With r2SCAN+rVV10 shifted to the HSE06 gap, we obtain for As₂CuK₄Rb [P6₃/mmc, hexagonal] a refractive index at long wavelengths of 2.41, an electronic permittivity of 5.79, a refractive index at 589 nm of 3.10, a birefringence at long wavelengths of 0.449, a birefringence at 589 nm of 1.026 and an onset of direct absorption at 1 per μm of 1.69 eV. With r2SCAN, we obtain for Al₃ClGe₃Li₄O₁₂ [P4̄3n, cubic] an electron density of states mass of 0.51 m_e, an effective density of conduction states at 300 K of 9.1e+18 per cm³, a distance to the next conduction band of 1.62 eV, a hole mass of 28 m_e, a hole density of states mass of 38 m_e and an effective density of valence states at 300 K of 5.9e+21 per cm³.